First-principles data

Crystal  Symmetry  Functional  NN Pa–S separation [Å]  NN Ag–S separation [Å]  NN Ba–S separation [Å]
BaAg2Pa2S7  I4/mmm  r2SCAN+rVV10  2.53  2.65  3.48